First-principles data

AuGa$_{5}$Te$_{8}$ (C2), iodine-on-tellurium substitution (I$_{Te}$) (site 2 of 4), 1-in-16 replacement
functional: r2SCAN meta-GGA
a-axis length: 8.765 Å
cell length b: 11.82 Å
length of lattice vector c: 8.630 Å
average nearest-neighbor distance at the 3-coordinate dopant site: 2.944 Å
relative change in mean atomic volume: 2.205 %

cobalt phosphosulfide (Pmn2$_{1}$)
functional: r2SCAN meta-GGA
a-axis length: 3.370 Å
cell length b: 4.436 Å
length of lattice vector c: 5.386 Å
mass per unit volume: 5.030 g/cm^3
average nearest-neighbor distance: 2.184 Å
average distance d$_{avg}$ from P to the 4 nearest atoms: 2.211 Å
experiment: CoPS (pyrite-type derivative, tetragonal): density 5.08 g/cm³ (298 K, X-ray density)